First-principles data

K3Cl2Br (space group P-3m1), +2% biaxial strain in the (0001) plane, other dimensions held by LDA (VWN) → electron effective mass 0.37 m0
TiSi2O6 (space group C2), +0.8% uniaxial strain along [010] by PBEsol (remark: doubtful) → electron effective mass 5.33 m0
AlBN2 (space group Pmma) by r2SCAN → electron effective mass 0.46 m0
Ca2MgH4P2O10 (space group P-1), +2% biaxial strain in the (001) plane by PBEsol → electron effective mass 0.47 m0
Ga5AlPAs5 (space group Pm) by PBE → electron effective mass 0.04 m0
Ti3GeO8 (space group Pm) by PBEsol (remark: doubtful) → electron effective mass 1.57 m0
PbMgSSe (space group P3m1) by PBEsol (remark: doubtful) → electron effective mass 0.42 m0
chalcopyrite silver indium sulfide (space group I-42d), biaxially strained by -3% in the (110) plane, cell otherwise fixed by r2SCAN → electron effective mass 0.14 m0
PHF2 (space group P2_12_12_1) by vdW-DF-cx (remark: doubtful) → electron effective mass 0.74 m0
GeF2 (space group P212121), +4.5% uniaxial strain along [001] by PBE → electron effective mass 1.13 m0
tin niobate (SnNb2O6) (space group R3) by PBEsol → electron effective mass 4.58 m0
MgCdHg2Te4 (space group Pmm2) by r2SCAN → electron effective mass 0.06 m0
ScInN2 (space group C2/m) by PBE (remark: doubtful) → electron effective mass 0.22 m0
InGaSeTe, sheet, both in-plane lattice constants changed by +1.2% by PBEsol → electron effective mass 0.15 m0
MgCd2ZnO4 (space group Pm), biaxially strained by +1.6% in the (100) plane, cell otherwise fixed by PBEsol → electron effective mass 0.13 m0
cubic rubidium fluorosilicate (space group Fm-3m), +1% strain along the [001] axis, no transverse cell relaxation by PBE → electron effective mass 0.55 m0
Rb2Ge2Br3I3 (space group Cm) by LAK → electron effective mass 0.08 m0
ScInGa2O6 (space group R3), biaxial ε_∥ = -1.5%, (0001) plane by PBEsol → electron effective mass 0.30 m0
Zn2Te3O8 (space group C2/c), biaxially strained by +3% in the (001) plane, cell otherwise fixed by PBEsol → electron effective mass 1.05 m0
W2MoO9 (space group P-3m1), biaxial ε_∥ = -1.2%, (11-20) plane by r2SCAN (remark: doubtful) → electron effective mass 0.24 m0
GaAl5P6 (space group Cm), +3% biaxial strain in the (100) plane by PBEsol → electron effective mass 0.37 m0
HfSnC2O8 (space group I-4m2), external pressure of 1.5 GPa by vdW-DF-cx (remark: doubtful) → electron effective mass 0.60 m0
Cd4Se2STe (space group Pmm2) by PBE → electron effective mass 0.06 m0
SrCaGaTaO6 (space group I-4), biaxially strained by +3.6% in the (001) plane, cell otherwise fixed by PBEsol → electron effective mass 0.64 m0
In2GaAlO6 (space group R3), -1% axial strain in the [0001] direction by mBJ (remark: doubtful: the differences between the cells may be largely numerical noise or rounding) → electron effective mass 0.33 m0
ScGaAs2O8 (space group P-4) by PBEsol → electron effective mass 0.79 m0
Sc2PbSnO6 (space group R3) by r2SCAN → electron effective mass 0.81 m0
SnSi5 (space group P2_1/m), biaxial ε_∥ = +2%, (001) plane by WC (remark: doubtful: the gap is so narrow that the bands may be inverted) → electron effective mass 0.31 m0
high-temperature clinoenstatite (magnesium metasilicate), +2% strain along the [010] axis, no transverse cell relaxation by PBEsol → electron effective mass 0.42 m0
ZnSn3O4 (space group P4mm) by rev-vdW-DF2 → electron effective mass 0.58 m0
MgZn2In2O6 (space group R3m), biaxial ε_∥ = +0.8%, (0001) plane by PBEsol → electron effective mass 0.18 m0
Sn3S5Se (space group P3m1) by optB88-vdW → electron effective mass 0.37 m0